First-principles data

According to r²SCAN+SOC, Al1 Hf2 (Cmcm, orthorhombic) (remark: doubtful: it includes the strain energy of another functional's geometry) has a formation energy of -0.26 eV/atom. At the PET-OMAD-S (machine-learned potential) level, Al2 Nb1 Pd4 Ti1 (P-3m1, trigonal) ((2+2) SL) shows a formation energy of -0.61 eV/atom. According to SCAN+rVV10, In2 La1 Rh1 (Cmcm, orthorhombic) (remark: doubtful: it includes the strain energy of another functional's geometry) has a formation energy of -0.80 eV/atom. According to MS-B86bl, Cu2 In1 Se4 Tl1 (I-4, tetragonal) ((1+1) SL) (remark: doubtful: it includes the strain energy of another functional's geometry) has a formation energy of -0.26 eV/atom. According to GGA-PBEsol, Ir2 Ta1 V1 (P4/mmm, tetragonal) ((2+2) SL) has a formation energy of -0.52 eV/atom. According to rev-vdW-DF2, S1 Se3 Ti1 Zr1 (Pm, monoclinic) has a formation energy of -1.33 eV/atom. At the PET-OMAD-S (machine-learned potential) level, Ag4Au2InSn (P3m1) (2 + 2 superlattice) shows a formation energy of 0.04 eV/atom. At the GGA-PBEsol level, TaZrInAl (P4mm) shows a formation energy of -0.21 eV/atom. According to HSE, Fe2 Ge1 Mn2 Sc4 Si3 (Pm, monoclinic) ((2+2) SL) (remark: doubtful: it includes the strain energy of another functional's geometry) has a formation energy of -0.62 eV/atom. At the TPSS level, Cr10SnGe (Cmmm) (1 + 1 superlattice) (remark: doubtful: it includes the strain energy of another functional's geometry) shows a formation energy of 0.09 eV/atom. According to r²SCAN, Al1 Mo4 N2 Ru1 (P-6m2, hexagonal) ((1+1) SL) has a formation energy of -0.27 eV/atom. At the r²SCAN level, Au1 Cs2 Cu1 Se2 (C2/m, monoclinic) shows a formation energy of -0.89 eV/atom.